First-principles data

* CuAl2-type Ta2Ni (I4/mcm): LDA density of states N(E) averaged over approximately EF ± 0.2 eV 1.028 states/eV per atom
* LaAu5 (P6/mmm): vdW-DF3-opt1 density of states N(E) averaged over approximately EF ± 0.2 eV 0.521 states/eV per atom
* BaSr₃Zn₂ (P4mm): v2-sregTM density of states N(E) averaged over approximately EF ± 0.2 eV 0.883 states/eV per atom
* ScPdAuSn (F-43m), on the lattice of ScPdCuSn: optB86b-vdW density of states N(E) averaged over approximately EF ± 0.2 eV 0.391 states/eV per atom, average vF 6.390 10⁵ m/s
* Sr₂AuAl (R3m): WC density of states N(E) averaged over approximately EF ± 0.2 eV 0.874 states/eV per atom, average vF 3.536 10⁵ m/s
* Mo₄Pt₃Cu (Cmm2): r²SCAN density of states N(E) averaged over approximately EF ± 0.2 eV 0.621 states/eV per atom
* Sc₂InSb (R3̄m): r2SCAN+rVV10 density of states N(E) averaged over approximately EF ± 0.2 eV 0.417 states/eV per atom, average vF 5.606 10⁵ m/s
* Mo₅Ru₃ (P4/mmm): HSE06 density of states N(E) averaged over approximately EF ± 0.2 eV 0.858 states/eV per atom
* TaMn₄Ru (F4̄3m), +2% biaxial strain in the (111) plane: rVV10 density of states N(E) averaged over approximately EF ± 0.2 eV 1.113 states/eV per atom, strain energy 14.06 meV/atom, average of the two in-plane principal stresses (tension taken as positive) 8.890 GPa
* BaZnIn (C2/m): HSE06 density of states N(E) averaged over approximately EF ± 0.2 eV 0.578 states/eV per atom
* ZrIr₂SSe₅ (Cm), at 4.5 GPa: SCAN density of states N(E) averaged over approximately EF ± 0.2 eV 0.452 states/eV per atom
* GaBNSb (P3m1): rSCAN density of states N(E) averaged over approximately EF ± 0.2 eV 0.112 states/eV per atom
* CoCuAl₂ (Cmme), on the lattice of IrCuAl2: HSE06 density of states N(E) averaged over approximately EF ± 0.2 eV 0.082 states/eV per atom
* Ir2Rh2Cu (Cm): SG4 density of states N(E) averaged over approximately EF ± 0.2 eV 0.976 states/eV per atom
* TiAu₂Zn (P4/mmm): HISS density of states N(E) averaged over approximately EF ± 0.2 eV 0.511 states/eV per atom, average vF 6.075 10⁵ m/s
* Pd₅SnP (P4/mmm): optB88-vdW density of states N(E) averaged over approximately EF ± 0.2 eV 0.463 states/eV per atom
* RhLiCu4 (F-43m): vdW-DF-cx density of states N(E) averaged over approximately EF ± 0.2 eV 0.384 states/eV per atom
* PdPtAgGa (I4/mmm), +2% biaxial strain in the (001) plane: r2SCAN+D3(BJ)+SOC density of states N(E) averaged over approximately EF ± 0.2 eV 0.287 states/eV per atom, strain energy 5.704 meV/atom, average of the two in-plane principal stresses (tension taken as positive) 2.771 GPa
* In₂Al₂As₃Bi (R3m): r2SCAN+SOC density of states N(E) averaged over approximately EF ± 0.2 eV 0.073 states/eV per atom
* Fe₂AlSi (P4/mmm): LDA density of states N(E) averaged over approximately EF ± 0.2 eV 0.852 states/eV per atom, average vF 2.881 10⁵ m/s, Voigt–Reuss–Hill shear modulus 143.4 GPa, VRH Young's modulus 358.9 GPa, second-order elastic constant C11 402.7 GPa, second-order elastic constant C12 166.6 GPa
* Au₃Ag₂Sn (R32), on the lattice of Au3In2Sn: TM (remark: doubtful: it relaxed to a cell whose proportions differ from the given one's by over 8%) density of states N(E) averaged over approximately EF ± 0.2 eV 0.355 states/eV per atom
* LaFe₂Ge₂ (I4/mmm): HSE06 density of states N(E) averaged over approximately EF ± 0.2 eV 0.319 states/eV per atom
* Lu2ZrRh (P4/mmm), on the lattice of Hf2ZrRh: GGA-PBEsol density of states N(E) averaged over approximately EF ± 0.2 eV 0.968 states/eV per atom, average vF 3.368 10⁵ m/s
* Ti₂Mo₂N₃ (I4/mmm): HSEsol density of states N(E) averaged over approximately EF ± 0.2 eV 0.290 states/eV per atom